Simulation summary

amorphous In-Ga oxide (In:Ga = 1:5), O atom (bonded to 2 In and 1 Ga at 1.79 to 2.17 Å), defect-free, quenched sample 8 / HSE06 on r2SCAN geometries (remark: such values missed their lab check; a learned potential made the glass) / nuclear quadrupole coupling constant C_Q of ¹⁷O 5.67 MHz
non-crystalline Ga-Zn oxide of metal composition Ga:Zn = 5:1, O atom (bonded to 2 Ga and 2 Zn; to 2 Ga and 1 Zn without the defect; 2.56 Å from the defect) at an O vacancy holding one H (charge -1; as H on metal; the missing O was bonded to 2 Ga and 1 Zn; nearest metals Ga at 1.4 Å, Ga at 1.8 Å, Zn at 2.8 Å, Ga at 3.2 Å and Ga at 3.3 Å) / LAK on r2SCAN geometries (remark: such values missed their lab check; a learned potential made the glass; metals trap two of the electrons) / nuclear quadrupole coupling constant C_Q of ¹⁷O 2.60 MHz
non-crystalline Ga-Zn oxide of metal composition Ga:Zn = 2:1, O atom (bonded to 2 Ga and 1 Zn at 1.81 to 1.95 Å), defect-free, quenched sample 4 / DFT (r2SCAN) (remark: such values missed their lab check; a learned potential made the glass) / nuclear quadrupole coupling constant C_Q of ¹⁷O 6.35 MHz / quadrupole asymmetry parameter η 0.33
a-InGaZnO (In:Ga:Zn = 2:3:1), O atom (bonded to 2 In and 1 Ga; 2.82 Å from the defect) at interstitial H (charge +1; as a hydroxyl; nearest metals Ga at 2.3 Å, In at 2.6 Å, In at 2.7 Å, In at 2.9 Å and In at 2.9 Å) / HSE06 on r2SCAN geometries (remark: such values missed their lab check; a learned potential made the glass) / nuclear quadrupole coupling constant C_Q of ¹⁷O 5.52 MHz
non-crystalline Ga-Zn oxide of metal composition Ga:Zn = 1:1, O atom (of a hydroxyl; neighbours Ga at 1.95 Å (which has 5 O), Zn at 2.07 Å (5 O); H at 0.976 Å; 0.98 Å from the defect) at an O vacancy holding two H (charge +2; as one H on metal and a hydroxyl; the missing O was bonded to 2 Ga and 1 Zn; nearest metals Ga at 1.5 Å, Zn at 2.4 Å, Ga at 2.5 Å, Zn at 3.1 Å and Zn at 3.3 Å) / DFT (r2SCAN) (remark: such values missed their lab check; a learned potential made the glass; the sign means little, as η is near 1) / nuclear quadrupole coupling constant C_Q of ¹⁷O 6.07 MHz / quadrupole asymmetry parameter η 0.98
non-crystalline In-Zn oxide of metal composition In:Zn = 2:1, O atom (bonded to 3 In and 2 Zn; 2.79 Å from the defect) at an O vacancy (charge +2; the missing O was bonded to 3 In; nearest metals In at 1.9 Å, In at 2.2 Å, In at 2.5 Å, In at 3.0 Å and In at 3.2 Å) / LAK on r2SCAN geometries (remark: such values missed their lab check; a learned potential made the glass) / nuclear quadrupole coupling constant C_Q of ¹⁷O -2.05 MHz
non-crystalline In-Ga oxide of metal composition In:Ga = 2:1, O atom (bonded to 1 In and 2 Ga; 3.17 Å from the defect) at interstitial H (charge -1; as H on metal; nearest metals In at 1.9 Å, In at 1.9 Å, Ga at 2.6 Å, In at 3.2 Å and Ga at 3.3 Å) / DFT (r2SCAN) (remark: such values missed their lab check; a learned potential made the glass; usually not the lowest form at this charge; includes a lasting rearrangement of the glass) / nuclear quadrupole coupling constant C_Q of ¹⁷O 5.21 MHz / quadrupole asymmetry parameter η 0.68
amorphous In-Ga oxide (In:Ga = 1:2), O atom (bonded to 2 In and 1 Ga; to 2 In and 2 Ga without the defect; 2.88 Å from the defect) at interstitial H (charge -1; as a hydroxyl; nearest metals Ga at 2.4 Å, Ga at 2.5 Å, Ga at 2.5 Å, In at 2.9 Å and Ga at 3.2 Å) / LAK on r2SCAN geometries (remark: such values missed their lab check; a learned potential made the glass; metals trap two of the electrons, and in HSE06 such forms are almost never as stable as charge +1; the sign means little, as η is near 1) / nuclear quadrupole coupling constant C_Q of ¹⁷O -3.82 MHz
non-crystalline In-Ga oxide of metal composition In:Ga = 3:1, O atom (bonded to 2 In and 1 Ga; 3.48 Å from the defect) at an O vacancy holding one H (charge +1; as H on metal; the missing O was bonded to 4 In; nearest metals In at 2.0 Å, In at 2.2 Å, In at 2.4 Å, In at 2.6 Å and In at 3.3 Å) / LAK on r2SCAN geometries (remark: such values missed their lab check; a learned potential made the glass) / nuclear quadrupole coupling constant C_Q of ¹⁷O 5.10 MHz
a-InGaZnO (In:Ga:Zn = 1:4:1), O atom (bonded to 2 Ga and 1 Zn; 3.23 Å from the defect) at an O vacancy holding two H (charge +2; as one H on metal and a hydroxyl; the missing O was bonded to 3 Ga and 1 Zn; nearest metals Ga at 1.8 Å, Ga at 2.0 Å, Ga at 2.4 Å, Zn at 2.7 Å and Ga at 3.5 Å) / LAK on r2SCAN geometries (remark: such values missed their lab check; a learned potential made the glass; the sign means little, as η is near 1) / nuclear quadrupole coupling constant C_Q of ¹⁷O 3.53 MHz